DFT results

DFT-r2SCAN gives Zr3Al (Pm-3m) (remark: not checked against measurements) a Schottky formation energy per f.u. (isolated vacancies) of 8.85 eV, an antisite defect pair formation energy in the dilute limit, without binding energy of 1.72 eV and a formation energy of an Al Frenkel pair (isolated vacancy and interstitial) of 6.24 eV. DFT-r2SCAN predicts that orthorhombic ZrSi (Cmcm) (remark: not checked against measurements) has a Schottky formation energy per f.u. (isolated vacancies) of 4.55 eV, an antisite defect pair formation energy in the dilute limit, without binding energy of 8.48 eV, a formation energy of an Zr Frenkel pair (isolated vacancy and interstitial) of 11.46 eV and a formation energy of an Si Frenkel pair (isolated vacancy and interstitial) of 6.95 eV. DFT-PBEsol predicts that cubic AlPt (P213) (remark: not checked against measurements) has a Schottky formation energy per f.u. (isolated vacancies) of 3.38 eV, an antisite defect pair formation energy in the dilute limit, without binding energy of 3.85 eV, a formation energy of an Pt Frenkel pair (isolated vacancy and interstitial) of 5.70 eV and a formation energy of an Al Frenkel pair (isolated vacancy and interstitial) of 6.93 eV. DFT-PBEsol gives orthorhombic LuSi (Cmcm) (remark: not checked against measurements) a Schottky formation energy per f.u. (isolated vacancies) of 4.52 eV, an antisite defect pair formation energy in the dilute limit, without binding energy of 7.10 eV, a formation energy of an Lu Frenkel pair (isolated vacancy and interstitial) of 8.69 eV and a formation energy of an Si Frenkel pair (isolated vacancy and interstitial) of 5.38 eV. RPBE gives Al2Lu (Fd-3m) (remark: not checked against measurements) a Schottky formation energy per f.u. (isolated vacancies) of 4.63 eV, an antisite defect pair formation energy in the dilute limit, without binding energy of 2.91 eV, a formation energy of an Al Frenkel pair (isolated vacancy and interstitial) of 5.21 eV and a formation energy of an Lu Frenkel pair (isolated vacancy and interstitial) of 7.75 eV. DFT-PBEsol predicts that orthorhombic Al3Ni5 (Cmmm) (a < b setting) (remark: not checked against measurements) has a Schottky formation energy per f.u. (isolated vacancies) of 9.74 eV, an antisite defect pair formation energy in the dilute limit, without binding energy of 0.88 eV, a formation energy of an Ni Frenkel pair (isolated vacancy and interstitial) of 4.70 eV and a formation energy of an Al Frenkel pair (isolated vacancy and interstitial) of 5.95 eV. DFT-PBEsol predicts that hexagonal VSi2 (P6222) (remark: not checked against measurements) has a Schottky formation energy per f.u. (isolated vacancies) of 6.53 eV, an antisite defect pair formation energy in the dilute limit, without binding energy of 5.35 eV, a formation energy of an V Frenkel pair (isolated vacancy and interstitial) of 7.69 eV and a formation energy of an Si Frenkel pair (isolated vacancy and interstitial) of 6.86 eV. DFT-r2SCAN predicts that orthorhombic CaSi (Cmcm) (remark: not checked against measurements; uses lower magnetic states in which it wasn't relaxed) has a Schottky formation energy per f.u. (isolated vacancies) of 2.81 eV, an antisite defect pair formation energy in the dilute limit, without binding energy of 5.74 eV, a formation energy of an Ca Frenkel pair (isolated vacancy and interstitial) of 5.26 eV and a formation energy of an Si Frenkel pair (isolated vacancy and interstitial) of 3.97 eV. DFT-r2SCAN predicts that cubic AlRu (Pm-3m) (remark: not checked against measurements; uses lower magnetic states in which it wasn't relaxed) has a Schottky formation energy per f.u. (isolated vacancies) of 4.89 eV, an antisite defect pair formation energy in the dilute limit, without binding energy of 1.92 eV, a formation energy of an Ru Frenkel pair (isolated vacancy and interstitial) of 6.75 eV and a formation energy of an Al Frenkel pair (isolated vacancy and interstitial) of 8.88 eV. DFT-PBEsol predicts that rhombohedral MoAl5 (R-3c) (remark: not checked against measurements) has a Schottky formation energy per f.u. (isolated vacancies) of 5.74 eV, an antisite defect pair formation energy in the dilute limit, without binding energy of 3.11 eV and a formation energy of an Al Frenkel pair (isolated vacancy and interstitial) of 5.39 eV. DFT-r2SCAN gives hexagonal NbSi2 (P6222) (remark: not checked against measurements) a Schottky formation energy per f.u. (isolated vacancies) of 7.23 eV, an antisite defect pair formation energy in the dilute limit, without binding energy of 6.88 eV, a formation energy of an Nb Frenkel pair (isolated vacancy and interstitial) of 8.28 eV and a formation energy of an Si Frenkel pair (isolated vacancy and interstitial) of 5.57 eV. DFT-PBEsol gives HfSi (Pnma) (remark: not checked against measurements) a Schottky formation energy per f.u. (isolated vacancies) of 4.69 eV, an antisite defect pair formation energy in the dilute limit, without binding energy of 8.11 eV, a formation energy of an Hf Frenkel pair (isolated vacancy and interstitial) of 11.42 eV and a formation energy of an Si Frenkel pair (isolated vacancy and interstitial) of 6.88 eV. RPBE predicts that orthorhombic AlZr (Cmcm) (remark: not checked against measurements) has a Schottky formation energy per f.u. (isolated vacancies) of 4.76 eV, an antisite defect pair formation energy in the dilute limit, without binding energy of 2.42 eV, a formation energy of an Zr Frenkel pair (isolated vacancy and interstitial) of 6.38 eV and a formation energy of an Al Frenkel pair (isolated vacancy and interstitial) of 4.51 eV. DFT-PBEsol gives OsAl (Pm-3m) (remark: not checked against measurements; uses lower magnetic states in which it wasn't relaxed) a Schottky formation energy per f.u. (isolated vacancies) of 4.98 eV, an antisite defect pair formation energy in the dilute limit, without binding energy of 2.21 eV, a formation energy of an Os Frenkel pair (isolated vacancy and interstitial) of 7.81 eV and a formation energy of an Al Frenkel pair (isolated vacancy and interstitial) of 9.35 eV.